## AgCuIn2Bi2 (F222)
r2SCAN results
density of states within about 0.2 eV of the Fermi level: 0.372 states/eV per atom

## AuCu₂ (#139)
PBEsol results
density of states within about 0.2 eV of the Fermi level: 0.310 states/eV per atom
mean Fermi velocity: 9.977 10⁵ m/s

## (112̄0) Ca₃Zn₂Ga surface (#164), 7.7 Å film
BEEF-vdW results
density of states within about 0.2 eV of the Fermi level: 0.818 states/eV per atom

## (001) ZrBi surface (#129), 12.6 Å film
r2SCAN results
density of states within about 0.2 eV of the Fermi level: 0.574 states/eV per atom

## BaAuSn (#44)
OFR2 results
density of states within about 0.2 eV of the Fermi level: 0.348 states/eV per atom

## SmZn2Al2 (I4/mmm), (100) surface, 4.1 Å film
r2SCAN results
remark: not the ground state
density of states within about 0.2 eV of the Fermi level: 1.870 states/eV per atom
spin polarisation near the Fermi level: 65.81 %
largest spin moment on one atom: 5.442 μB

## (110) Sr₂CaMg₃ surface (#123), 8.6 Å film
HSE06 results
density of states within about 0.2 eV of the Fermi level: 0.782 states/eV per atom

## CaPdBi (F-43m), (110) surface, 11.8 Å film
r2SCAN results
density of states within about 0.2 eV of the Fermi level: 0.569 states/eV per atom